At the DFT (r2SCAN) level, Mg2NiRhGe2 (space group Ibam) shows an E_form of -0.44 eV/atom.

At the r²SCAN+rVV10 level, C18H12N6 (space group P-1) shows an energy offset between the first and second valence bands of 0.00 eV.